| compound | space group | functional | result |
|---|---|---|---|
| Cd-MOF-74 with Ni substituted at 3 of the six metal sites and F on the linker rings | - | Our DFT code (PBE-D4) | energy released on binding PH3 90.6 kJ/mol; density ρ 1.46 g/cc; largest cavity diameter 11.3 Å; PLD 10 Å |
| 1e15 cm⁻³ doped AlGaAs2 of thickness 0.5 µm | - | diode avalanche simulation with ionisation coefficients from HSE06-matched PBE bands and PBE phonons | breakdown voltage 21.3 V |
| Mg3Ga8TeO18 | P3 | DFT (r2SCAN) | total magnetic moment per atom 0.00 μB/atom |
| CeSr2O4 | #55 | r2SCAN+U | total magnetic moment per atom 0.00 μB/atom |
| TiK2F6 | #164 | DD-r2SCANH | calculated bandgap energy 10.65 eV |
| Cs3As2Cl9 | R3m | DD-r2SCANH with spin-orbit coupling | E_g^dir − E_g (DD-r2SCANH) 0.42 eV |
| Pb5Zn2F14 | P-1 | DFT (r2SCAN) | total magnetic moment per atom 0.00 μB/atom |
| cubic (3C) Al3GaN4 film 10 microns thick with a dopant density of 5 x 10^16 cm^-3 | - | VASP (PBE) | breakdown voltage 573 V; decimal logarithm of the current density due to tunnelling at breakdown -5.68 A/cm²; field giving 10⁴ impact ionizations per electron per centimeter 3.57 MV/cm; e⁻ drift velocity at breakdown 0.897 10⁷ cm/s; hole ionization threshold 4.02 eV |
| BO2-terminated Ir/BaZrO3 interface at −2% strain with Ti in the interfacial region of the oxide | - | Our DFT code (PBEsol) | EOT of the interfacial dead layer 0.455 Å of SiO₂; work of separation 3.43 J m⁻² |
| KAcRh4As4 | C2/m | r2SCAN+rVV10 | total magnetic moment per atom 0.00 μB/atom |
| AlPt2Sr2 | #71 | DFT-PBE | total magnetic moment per atom 0.00 μB/atom |
| CaSr2TeO6 | #14 | DFT (r2SCAN) | density ρ 5.23 g/cc; energy above the convex hull of competing phases -39 meV per atom; E_coh 5.12 eV atom⁻¹ |
| 2H-PbI2 (0001) surface | - | r2SCAN+rVV10 | γ_surf 0.09 J m⁻² |
| IrCeSb | #62 | DFT (r2SCAN) | density ρ 11.22 g/cc; energy above the convex hull of competing phases -4 meV per atom; E_coh 5.54 eV atom⁻¹; D(E_F) 1.09 per eV per atom |
| Al8Ba3 (001) surface | #139 | DFT-PBE | vacuum work function 2.06 eV |
| Al2Ga2SeS5 | #8 | optB86b-vdW | density ρ 3.70 g/cc; energy above the convex hull of competing phases 56 meV per atom |